First-principles data

crystal, symmetry, system, method, volume per atom [A^3/atom]
HfSnO4, Pmn2_1, uniaxial strain ε = +1% along [001], r2SCAN, 12.3